First-principles data

## In6GeSSe4, 2D form
HSE06 results
remark: doubtful: a label or description may not fit the structure that was computed
calculated VBM–CBM gap: 0.0 eV

## Nb2CN (space group P-3m1, no. 164), (0001)-plane biaxial strain: +1%
GGA-PBE results
calculated VBM–CBM gap: 0.0 eV